Computed values

PBEsol run on H-terminated Si(001)-(2×1), band of the Si-H stretch of SiH2 bonded to two Si (the higher in wavenumber of 2 such; one mode per cell) at the reacting site before the step H* + H* → H2(g) (with both atoms from the first of two neighbouring top atoms that aren't dimerised (SiH-H and GeH-H); each site atom also has an outer H), supercell cross-section 2.4 nm² (remark: not checked against measurements) finished: infrared intensity (per cell, field normal to the surface) = 6.3 km/mol
PBEsol run on a-SiO2 surface at a coverage of 4.1 OH/nm², band of the twist of CH2 bonded to two C (one mode per cell) at the reacting site after the step O-H* + Si(nPr)Cl3 → O-Si(nPr)Cl2* + HCl, supercell cross-section 1.5 nm² (remark: not checked against measurements; one small patch, and a learned potential made the glass; the product may have lower forms) finished: infrared intensity (per cell, field normal to the surface) = 0.0 km/mol